[DFT (r2SCAN)] monoclinic Ba15CaO4F24 [Cm, #8]: net moment = 0.00 μB/atom
[r²SCAN+rVV10] orthorhombic Zr2Cu2Ga3 [Cmcm, #63]: net moment = 0.00 μB/atom